formula  space group  method  remark  result
NaY2Zn8In  Pmm2  PET-MAD-S 1.6 (machine-learned potential)  -  B0 62 GPa
Al3V3N8  #174  DFT (LDA)  -  calculated band gap 0.00 eV
Cd3Zn3P4  #111  DFT (r2SCAN)  doubtful  near-Fermi-level density of states (DOS, window half-width ≈ 0.2 eV) 0.057 states/eV per atom
CaCuP  #194  DFT-PBE  doubtful: the average over energy may be far from the value at the Fermi level itself, and can even change the other way  near-Fermi-level density of states (DOS, window half-width ≈ 0.2 eV) 0.087 states/eV per atom